[LAK on r²SCAN geometries] InGaZnO₄ quenched into the amorphous state at 3 K ps⁻¹, Ga atom (with a share of the trapped electrons; neighbours O at 1.84, 1.87 and 1.89 Å; nearest metal In at 2.82 Å; 1.68 Å from the defect) at an O vacancy (charge 0; the missing O was bonded to 1 In and 2 Ga; nearest metals Ga at 1.7 Å, In at 1.9 Å, Ga at 2.4 Å, In at 3.3 Å and Ga at 3.4 Å) (remark: such values missed their lab check; a learned potential made the glass; the sign means little, as η is near 1): ⁷¹Ga QCC (C_Q) = 11.5 MHz, asymmetry parameter η of the electric field gradient tensor = 0.83